First-principles data

compound; space group; system; functional; remark; result
monoclinic MoAu₄; C2/m, No. 12; -1% equibiaxial strain in (010); PBEsol; -; "density of states within about 0.4 eV of the Fermi level 0.827 states/eV per atom; largest spin moment on one atom 1.210 μB; energy relative to the unstrained cell 1.450 meV/atom; mean in-plane stress, positive in tension -1.424 GPa"
orthorhombic Ta₄CoCu₃Al₄; Amm2, No. 38; P = 10 GPa; OFR2; -; density of states within about 0.4 eV of the Fermi level 0.696 states/eV per atom
tetragonal CaMnO₂; P4/mmm, No. 123; +−+− spin arrangement; r2SCAN; -; "density of states within about 0.4 eV of the Fermi level 0.172 states/eV per atom; largest spin moment on one atom 3.486 μB; energy relative to the parallel start 6.745 meV per Mn atom"
monoclinic HfZrN₂; C2/m, No. 12; -; PBEsol; -; density of states within about 0.4 eV of the Fermi level 0.310 states/eV per atom
monoclinic Na₂PdNiO₄; P2/m, No. 10; parallel (FM) spin order; LDA; -; "density of states within about 0.4 eV of the Fermi level 0.391 states/eV per atom; spin polarisation near the Fermi level 28.05 %; largest spin moment on one atom 1.346 μB"
rhombohedral Ni₆SiGe; R3̄m, No. 166; uniaxial [0001] strain of +1.5%; PBEsol; -; "density of states within about 0.4 eV of the Fermi level 0.664 states/eV per atom; energy relative to the unstrained cell 2.265 meV/atom; uniaxial stress, positive in tension 4.783 GPa"
tetragonal NbCo₂Ag; P4/mmm, No. 123; P4/mmm ordering, 67% unlike pairs; r2SCAN; -; "density of states within about 0.4 eV of the Fermi level 0.434 states/eV per atom; energy relative to the Fm-3m order 14.02 meV/atom"
Ba5SrLa2In8; I4/mmm; -; HSE03; -; density of states within about 0.4 eV of the Fermi level 0.591 states/eV per atom
orthorhombic MgCuO₂; Cmme, No. 67; -; PBEsol+SOC; -; density of states within about 0.4 eV of the Fermi level 0.281 states/eV per atom
orthorhombic La₂SbTe; Cmme, No. 67; -; PBEsol; -; "density of states within about 0.4 eV of the Fermi level 0.499 states/eV per atom; shear modulus (Hill average) 29.95 GPa; Young's modulus (Hill average) 76.95 GPa; Poisson's ratio (Hill average) 0.285; longitudinal speed of sound in a polycrystal 3.883 km/s; transverse speed of sound in a polycrystal 2.130 km/s"
cubic Co₃Si; Pm3̄m, No. 221; spin-unpolarized; HSE06; -; density of states within about 0.4 eV of the Fermi level 0.728 states/eV per atom
NaHg; Pm-3m; at 4 GPa; PBEsol; -; "density of states within about 0.4 eV of the Fermi level 0.365 states/eV per atom; enthalpy relative to the Pmma structure 22.20 meV/atom"
monoclinic AmS₂; P2₁/m, No. 11; -; r2SCAN; not the ground state; "density of states within about 0.4 eV of the Fermi level 0.996 states/eV per atom; largest spin moment on one atom 5.931 μB"
trigonal W₅MoN₆; P3m1, No. 156; -1% equibiaxial strain in (0001); PBEsol; -; "density of states within about 0.4 eV of the Fermi level 0.648 states/eV per atom; energy relative to the unstrained cell 3.374 meV/atom; mean in-plane stress, positive in tension -4.775 GPa"
monoclinic W₄GeC; P2/c, No. 13; -; PBEsol; -; density of states within about 0.4 eV of the Fermi level 0.518 states/eV per atom
tetragonal RuAu₇; I4/mmm, No. 139; -; HSE06; -; "density of states within about 0.4 eV of the Fermi level 0.386 states/eV per atom; largest spin moment on one atom 2.055 μB"
Mn2Au10AlIn; I4/mmm; no spin; AM05; -; density of states within about 0.4 eV of the Fermi level 1.329 states/eV per atom
Y2ScNi9; R-3m; at 6 GPa; PBEsol; -; "density of states within about 0.4 eV of the Fermi level 0.964 states/eV per atom; largest spin moment on one atom 0.005 μB; spin polarisation near the Fermi level -4.28 %"
monoclinic HfZr₂CrN₄; C2, No. 5; -; PBEsol; -; "density of states within about 0.4 eV of the Fermi level 0.386 states/eV per atom; spin polarisation near the Fermi level 10.19 %; largest spin moment on one atom 2.278 μB"
trigonal Hf₆PdSn; P3, No. 143; in the Ti₆PdSn lattice; HSEsol; -; density of states within about 0.4 eV of the Fermi level 0.556 states/eV per atom
Nb3Co4Ge4; Immm; -; HSE06; -; density of states within about 0.4 eV of the Fermi level 0.368 states/eV per atom
Ru2PdNiSiGe3; Cm; -; PBEsol; -; density of states within about 0.4 eV of the Fermi level 0.377 states/eV per atom
Co9AgCu2; P-1; -0.5% biaxial strain in the (001) plane; PBEsol; -; "density of states within about 0.4 eV of the Fermi level 1.180 states/eV per atom; spin polarisation near the Fermi level -72.21 %; largest spin moment on one atom 1.714 μB; energy relative to the unstrained cell 0.472 meV/atom; mean in-plane stress, positive in tension -1.342 GPa"
tetragonal YHfZr₆Cu₄; I4mm, No. 107; -; LDA; -; density of states within about 0.4 eV of the Fermi level 0.716 states/eV per atom